DFT results

alpha-Al2O3 in R-3c, rhombohedral, complex formed by Zr at the Al position and Hf at the Al position, charge +1, spin 1/2, about C3 symmetry, nucleus: O with 3 Al at 1.85 to 2.01 Å and 1 Hf at 2.00 Å, 4.04 Å from the atom with the most spin, mean of 3 alike | r2SCAN on HSE06 geometries (remark: the sign means little, as η is near 1) | nuclear quadrupole coupling constant of ¹⁷O 2.28 MHz
HfZrO4 in Pc, monoclinic, W at the Hf position, polar orthorhombic phase, Hf and Zr in alternate (001) planes, charge -2, spin 1, about C1 symmetry, nucleus: O with 2 Zr at 2.12 to 2.24 Å, 1 W at 2.18 Å and 1 Hf at 2.24 Å, 2.18 Å from the atom with the most spin | DFT-HSE06 (remark: this charge is never the stable one; the sign means little, as η is near 1) | nuclear quadrupole coupling constant of ¹⁷O 1.38 MHz | η 0.92
monoclinic HfO2 in P21/c, monoclinic, complex formed by Nb at the Hf position and Al at the Hf position, charge +1, spin 1/2, about C1 symmetry, nucleus: O with 3 Hf at 2.03 to 2.16 Å, 2.76 Å from the atom with the most spin | r2SCAN on HSE06 geometries (remark: a lower, rearranged state exists) | nuclear quadrupole coupling constant of ¹⁷O 1.19 MHz | Voronoi spin population of the atom 0.055 electrons
HfSiO4 in I41/amd, P on Si's site next to Y on Hf's site, charge -1, spin 1/2, about C1 symmetry, nucleus: O with 1 P at 1.58 Å, 1 Hf at 2.24 Å and 1 Y at 2.32 Å, 1.58 Å from the atom with the most spin | r2SCAN on HSE06 geometries (remark: this charge is never the stable one) | nuclear quadrupole coupling constant of ¹⁷O -5.48 MHz | Voronoi spin population of the atom 0.015 electrons
quartz (SiO2) in P3221, trigonal, Ir interstitial, charge +2, spin 1/2, about C1 symmetry, nucleus: O with 2 Si at 1.68 Å and 1 Ir at 2.01 Å, 2.01 Å from the atom with the most spin | r2SCAN on HSE06 geometries | nuclear quadrupole coupling constant of ¹⁷O 6.51 MHz | Voronoi spin population of the atom 0.018 electrons
m-ZrO2, Cr at the Zr position, charge +1, spin 1/2, about C1 symmetry, nucleus: O with 1 Cr at 1.84 Å and 2 Zr at 2.11 to 2.13 Å, 1.84 Å from the atom with the most spin | r2SCAN on HSE06 geometries | nuclear quadrupole coupling constant of ¹⁷O -3.57 MHz | Voronoi spin population of the atom -0.009 electrons